Calculated properties

bismuth oxide Bi4O7 [P-1, no. 2]
functional: r2SCAN+D4
average high-frequency dielectric constant: 6.093
polarization-averaged long-wavelength refractive index: 2.468

RbCdIrI2Br2Cl2 [P1, no. 1]
functional: GGA-PBEsol
average high-frequency dielectric constant: 3.984
polarization-averaged long-wavelength refractive index: 1.996

CNGS (Ca3Ga3Si2NbO14)
functional: r²SCAN
average high-frequency dielectric constant: 3.357
polarization-averaged long-wavelength refractive index: 1.832
refractive index difference ne − no: 0.086

Cs2Pb2I5Br [Amm2]
functional: GGA-PBEsol
average high-frequency dielectric constant: 5.655
polarization-averaged long-wavelength refractive index: 2.378

silicon disulfide [Pnnm, no. 58]
functional: GGA-PBEsol
remark: doubtful
average high-frequency dielectric constant: 12.05
polarization-averaged long-wavelength refractive index: 3.471

sodium silver fluoride NaAgF2 [P63/mmc, no. 194]
functional: PBEsol+D3(BJ)
average high-frequency dielectric constant: 2.956
polarization-averaged long-wavelength refractive index: 1.719
refractive index difference ne − no: -0.089

Rb2LuGaBrCl5 [P1, no. 1]
functional: r²SCAN
average high-frequency dielectric constant: 3.009
polarization-averaged long-wavelength refractive index: 1.735

KTlCu4Nb2S8 [Pm, no. 6], under biaxial strain of +1% in the (100) plane
functional: GGA-PBEsol
average high-frequency dielectric constant: 6.347
polarization-averaged long-wavelength refractive index: 2.519

BaHAt [P4/nmm, no. 129]
functional: r²SCAN
average high-frequency dielectric constant: 4.586
polarization-averaged long-wavelength refractive index: 2.142
refractive index difference ne − no: 0.006

tricalcium tungstate [C2/m, no. 12], ε = +3% along [100], all other strain components zero
functional: GGA-PBEsol
average high-frequency dielectric constant: 4.381
polarization-averaged long-wavelength refractive index: 2.093

ordered AlSb0.4As0.6 [Cm, no. 8]
functional: GGA-PBEsol
remark: doubtful
average high-frequency dielectric constant: 10.71
polarization-averaged long-wavelength refractive index: 3.273

K2NaH2F [Cm, no. 8]
functional: GGA-PBEsol
average high-frequency dielectric constant: 2.637
polarization-averaged long-wavelength refractive index: 1.624

FrCsAgGaCl6 [F-43m, no. 216], in the FrCsAgInCl6 lattice
functional: GGA-PBEsol
remark: doubtful
average high-frequency dielectric constant: 4.006
polarization-averaged long-wavelength refractive index: 2.002

ordered Rb0.75K0.25CuO [Imm2, no. 44]
functional: GGA-PBEsol
remark: doubtful
average high-frequency dielectric constant: 3.904
polarization-averaged long-wavelength refractive index: 1.976

ordered Sr0.25Ca0.75Te0.75S0.25 [Amm2, no. 38]
functional: r²SCAN
average high-frequency dielectric constant: 5.518
polarization-averaged long-wavelength refractive index: 2.349

Sr2P2O2S3 [C2/m, no. 12]
functional: GGA-PBEsol
remark: doubtful
average high-frequency dielectric constant: 11.15
polarization-averaged long-wavelength refractive index: 3.338